MoPd4 (space group I4/m)
functional: r2SCAN meta-GGA
unsigned quadrupole coupling constant (QCC) of Pd: 73.6 MHz
highest NQR transition frequency for Pd: 21.7 MHz

TiCl3 (space group P31)
functional: r²SCAN+U+rVV10
3d-projected electron count per Ti site in the occupied bands: 2.4
occupied Ti 3d band center relative to the valence band maximum: -2.50 eV
3p-projected electron count per Cl site in the occupied bands: 5.4
occupied Cl 3p band center relative to the valence band maximum: -3.18 eV

C9H24Cl2N2O (space group P-1)
functional: HSE06 hybrid DFT
calculated electronic band gap: 6.92 eV

AlHf₃N₂ (space group P6₃/mmc)
functional: r2SCAN meta-GGA
ε″ (interband, 0.5 eV): 39
ε″ (interband, 0.75 eV): 40
ε″ (interband, 1 eV): 23
ε″ (interband, 1.25 eV): 22
ε″ (interband, 1.5 eV): 31
ε″ (interband, 2 eV): 35

CePdGe (space group Pnma)
functional: r2SCAN meta-GGA
V/N: 21.0 Å3/atom

RbMnAs₂O₇ (space group P1̄)
functional: r²SCAN+U
mean Bader effective charge QB of Rb: 0.90 e
mean Bader effective charge QB of Mn: 1.95 e
mean Bader effective charge QB of As: 2.81 e
mean Bader effective charge QB of O: -1.21 e

RhAl₇ (space group Fm3̄m)
functional: r2SCAN meta-GGA
remark: metallic, and in good metals electrons carry most of the heat
B/G: 2.68
longitudinal elastic wave velocity (vl): 6.69 km s⁻¹
transverse sound velocity: 3.34 km s⁻¹
mean sound speed: 3.75 km s⁻¹
Debye temperature θD: 452 K
κ_min: 1.2 W m⁻¹ K⁻¹

Gd₂O₂(CO₃) (space group Cmcm)
functional: HSE06 hybrid DFT
calculated electronic band gap: 5.84 eV

ordered Zr₀.₅Ti₀.₅As (space group P6̄m2)
functional: r2SCAN meta-GGA
mean Bader effective charge QB of Zr: 1.64 e
mean Bader effective charge QB of Ti: 1.45 e
mean Bader effective charge QB of As: -1.54 e

C₅H₁₁NO₂S (space group P2₁)
functional: r²SCAN+rVV10
mean Bader effective charge QB of C: 0.37 e
mean Bader effective charge QB of H: 0.18 e
mean Bader effective charge QB of O: -1.28 e
mean Bader effective charge QB of N: -1.18 e
mean Bader effective charge QB of S: -0.04 e

PbSc₂S₄ (space group Pnma)
functional: r2SCAN meta-GGA
conduction-band effective mass: 1.00 m0

CoAuTe₄ (space group P2/m)
functional: HSE06 hybrid DFT
calculated electronic band gap: 0.00 eV

Y₆Zn₅Sn (space group Cmmm)
functional: r2SCAN meta-GGA
abs. cross section per particle volume (small sphere in water, 400–700 nm): 15 μm²/μm³
abs. cross section per particle volume (small sphere in water, 700–1350 nm): 4.4 μm²/μm³

Gd₄O₄Se₃ (space group Amm2)
functional: r2SCAN meta-GGA
electron DOS mass mde: 0.45 m0
Nc at room temperature: 7.5e+18 per cm³
energy offset of the next same-spin conduction band: 1.07 eV
separation between the spin-up and spin-down conduction band minima: 0.08 eV
hole effective mass: 0.69 m0
hole density-of-states effective mass: 1.0 m0

KSnPS₄ (space group P2₁/c)
functional: r2SCAN meta-GGA
pressure coefficient of the band gap dE_g/dP: -314 meV/GPa
calculated band gap volume deformation potential: 2.99 eV
calculated direct band gap deformation potential ∂Eg,dir/∂ln V: 2.62 eV
bulk modulus −V(∂P/∂V): 9.5 GPa

CrRu₂Ir₅ (space group Fmm2)
functional: r2SCAN meta-GGA
magnitude of the Cr spin magnetic moment with spin-orbit coupling: 2.44 μB
magnitude of the Ru spin magnetic moment with spin-orbit coupling: 0.28 μB

TlGdMnSe₃ (space group Cmcm)
functional: HSE06 hybrid DFT
calculated minimum vertical gap between the valence and conduction bands: 2.56 eV
calculated Eg^SOC: 2.40 eV

ZnSnF4 (space group C2/c)
functional: r²SCAN shifted to the HSE06 gap
refractive index extrapolated to infinite wavelength: 1.75
high-frequency dielectric constant: 3.07
optical constant n at 589 nm: 1.79
Δn (long-wavelength limit): 0.014
birefringence Δn at 589 nm: 0.013
Abbe no.: 26

Nb6MnAl2 (space group P-62m)
functional: r2SCAN meta-GGA
bare plasma frequency ωpl: 3.71 eV
square root of the mean-square Fermi velocity: 3.48 ×10⁵ m/s
product of resistivity and mean free path: 13.2 ×10⁻¹⁶ Ω m²
ħω_p,min: 2.23 eV
highest plasma frequency ωp in any direction: 5.59 eV
ρ × λ (best axis): 6.04 ×10⁻¹⁶ Ω m²

Nb₃Fe₅B₂ (space group P4/mbm)
functional: r2SCAN meta-GGA
Js: 0.041 T
Fermi-level spin polarization: 9 %

BaAuCrTe₃ (space group P2₁/m)
functional: r²SCAN+rVV10
Néel transition temperature: 104 K
mean-field transition temperature TMF: 335 K
θCW: 299 K
magnon bandwidth: 90 meV
maximum spin-wave velocity: 7.1 km s⁻¹

C15 HfFe2 (space group Fd-3m)
functional: r2SCAN meta-GGA
C11: 261 GPa
C12: 101 GPa
C44: 109 GPa

ZrNb3V8 (space group P3m1)
functional: r2SCAN meta-GGA
remark: metallic, and in good metals electrons carry most of the heat
B/G: 8.52
longitudinal elastic wave velocity (vl): 5.48 km s⁻¹
transverse sound velocity: 1.75 km s⁻¹
mean sound speed: 1.99 km s⁻¹
Debye temperature θD: 238 K
κ_min: 0.81 W m⁻¹ K⁻¹

LaAu (space group Pnma)
functional: r2SCAN meta-GGA
mean Bader effective charge QB of La: 1.47 e
mean Bader effective charge QB of Au: -1.47 e